Simulation summary

Crystal	Symmetry	Theory	Refractive index n at 589 nm for polarisation normal to (100)	Index of refraction along b at a wavelength of 589 nm	n (E ∥ c, λ = 589 nm)
SrPuO₅	C2/c	r²SCAN shifted to the HSE06 gap	2.18	2.28	2.46